First-principles data

| Compound | Case | Theory | Remark | Result |
|---|---|---|---|---|
| RuH$_2$(PF$_3$)$_4$ adsorbed on RuAl(110) exposing both Al and Ru atoms | - | rev-vdW-DF2 | a pose with a barely broken bond is lower; some starts fell apart, so it may be short-lived | shortest bond from adsorbate Ru to surface Ru 3.06 Å; shortest bond from adsorbate H to surface Ru 1.79 Å; longest Ru-P bond length within the adsorbate 2.26 Å; longest F-P bond length within the adsorbate 1.58 Å; longest Ru-H bond length within the adsorbate 1.89 Å |
| RuO$_4$ on CH$_3$-precovered Ru(0001) (5.9 CH$_3$/nm²) | 1.02 nm² cell | rev-vdW-DF2 | an adsorbed state may be short-lived; it may split as it lands | shortest bond from adsorbate Ru to surface Ru 2.48 Å; shortest bond from adsorbate O to surface Ru 1.96 Å; longest Ru-O bond length within the adsorbate 2.14 Å |
| RuCl4 adsorbed on Ru/Si-terminated CsCl-type RuSi(110) precovered with 16.5 Ru per nm² | 0.97 nm² cell | rev-vdW-DF2 | the program warned about an electronic state; an adsorbed state may be short-lived; it may split as it lands | shortest bond from adsorbate Ru to surface Ru 2.64 Å; shortest bond from adsorbate Cl to surface Ru 2.36 Å; longest Ru-Cl bond length within the adsorbate 2.53 Å |